Simulation summary

compound & case & theory & remark & transition-state energy referenced to the vapour-phase reactant [eV] & E$_{TS}$(covered) − E$_{TS}$(clean), both relative to the gas phase [eV] \\
\hline
reaction Ru(cymene)(chd)* → Ru(cyclo[C(CH(CH2)(CH3))CHCHC(CH3)CHCH])(chd)* + H* on Ru(10-15) precovered with 0.6 cymene per nm² & 1.69 nm² cell, chd: 1,3-cyclohexadiene, cymene: p-cymene & rev-vdW-DF2 & this method missed its lab check on clean surfaces' barriers; the search may have missed a lower arrangement of the layer & -4.52 & 0.45 \\